Computed values

With r2SCAN+SOC, we obtain for Zr3SnH [Pm-3m] a volume of 18.0 Å³/atom.
With PET-OMat-S (machine-learned potential), we obtain for NbNi6Cd [P4/mmm] an elastic stiffness coefficient c44 of 98.21 GPa, a Poisson's ratio (Hill) of 0.307, a polycrystalline longitudinal elastic wave velocity vl of 5.496 km/s, a shear sound speed (polycrystalline) of 2.901 km/s and a Debye temperature from elastic constants of 414.6 K.
Calculations on CsRbNa2S2 [P4mm] with PBEsol+D4 yield an elastic stiffness coefficient c13 of 19.13 GPa, an elastic stiffness coefficient c33 of 36.73 GPa, an elastic stiffness coefficient c44 of 10.04 GPa, a Poisson's ratio (Hill) of 0.288, a polycrystalline longitudinal elastic wave velocity vl of 3.529 km/s and a shear sound speed (polycrystalline) of 1.925 km/s.
With GGA-PBEsol, we obtain for Pb2CdS2Se [P3m1] a formation enthalpy of -0.53 eV/atom.